First-principles data

When the (100) surface of Ga6P3Sb2As in C2 (thickness t = 18.4 Å) is calculated with r2SCAN meta-GGA, the ionization potential is 5.05 eV. When a substitutional Ga impurity at the W site (Ga_W) (site 2 of 2) in NbW2MoSe8 in Pmm2 (substituted fraction x = 1/4) is calculated with PBE+D3(BJ), the substitutional energy is 2.88 eV.